Crystal & Space group & Theory & Remark & net magnetic moment μ [μB per atom] \\
\hline
F12 Pb1 Sb2 & P-3 & DFT-r2SCAN & - & 0.00 \\
GdAl2Si2C4 & P-3m1 & DFT-r2SCAN & - & 0.00 \\
As1 Si2 U7 & Aea2 & DFT-r2SCAN & the magnetic order is undecided & 0.74 \\
Ag2 Cd1 I2 S1 & Cmc2_1 & HSEsol & - & 0.00 \\
Ca2 Ga1 Mn1 O5 & Ima2 & r²SCAN+U+rVV10 & - & 0.44 \\
Cl3 F2 K1 Th1 & Pnma & r²SCAN+rVV10 & - & 0.00 \\
Lu2 Po3 & R-3m & HSE06+D3 & - & 0.00 \\
F6 Gd1 Na3 & R-3 & r²SCAN+rVV10 & the magnetic order is undecided & 0.70 \\
Al1 Rb1 Sb2 & Cc & r²SCAN+rVV10 & - & 0.00 \\
Au2 In1 Na2 & R-3m & DFT-r2SCAN & - & 0.00 \\
S2 Si1 & P4_12_12 & rev-vdW-DF2 & - & 0.00 \\
C1 Cl2 Ta2 & R-3m & DFT-r2SCAN & - & 0.00 \\
FePdF5 & C2 & r²SCAN+U & - & 0.43 \\
Nb1 Ni1 Se2 & P6_3/mmc & DFT-PBE & - & 0.23 \\
Co2 O5 Sr2 & Cmmm & r²SCAN+U & - & 0.00 \\
Hg1 O1 & C2/c & r²SCAN+D4 & - & 0.00 \\
Li1 O4 Sc1 Ti1 & P4_322 & DFT-r2SCAN & - & 0.00 \\
Br2 P4 Si4 Zn1 & R-3m & r²SCAN+rVV10 & - & 0.00 \\
H2 Na1 Pd1 Rb1 & P4/nmm & DFT-HSE06 & - & 0.00 \\
Br2 C1 O2 & C2/m & r²SCAN+rVV10 & - & 0.00 \\
BaMo6S8 Chevrel phase & - & DFT-PBEsol & - & 0.00 \\
As1 Na3 S3 & P2_13 & DFT-r2SCAN & - & 0.00 \\
L12-ordered CuAu3 & - & DFT-r2SCAN & - & 0.00 \\
Na2PbI4 & I4/mmm & DFT-r2SCAN & - & 0.00 \\
As2 Mo4 S11 & P3 & r²SCAN+rVV10 & - & 0.00 \\
Hg1 Pr1 Te3 Tl1 & R3m & r²SCAN+rVV10 & 4f moments left out & 0.00 \\
CuHgSbTeSe2 & Cmc21 & r²SCAN+rVV10 & - & 0.00 \\
ordered MgSe0.5S0.5 & R-3m & HSEsol & - & 0.00 \\
Co1 Fe2 Mn1 & F-43m & DFT-PBE & - & 2.00 \\
Br6 Pd1 Sn1 & R3 & rev-vdW-DF2 & - & 0.00 \\
TlLaSe2 & Pmmn & HSEsol & - & 0.00 \\
Pt2 Sc1 & I4/mmm & DFT-r2SCAN & - & 0.00 \\